Task: estimate the HSE06 result for a nearest-neighbor Ti_Hf–N_i pair in baddeleyite-type HfO2 (charge +2, spin 1/2, about C1 symmetry, nucleus: Hf with 7 O at 2.03 to 2.29 Å and 1 N at 2.93 Å, 2.93 Å from the atom with the most spin) (remark: the isotropic part lacks core polarization).
Answer: ¹⁷⁷Hf principal hyperfine coupling constant (smallest in magnitude) 17.7 MHz, ¹⁷⁷Hf principal hyperfine coupling constant (middle by magnitude) 17.8 MHz and hafnium-177 hyperfine interaction tensor eigenvalue farthest from zero 22.0 MHz